Formula  System  Functional  Ionization energy [eV]  measured
hexagonal K3Sb  (0001) face, film thickness 21.4 Å  DFT-LDA  2.55  K3Sb (phase not stated): ionisation energy 2.6 eV (film, photoelectric threshold energy, photoemission threshold)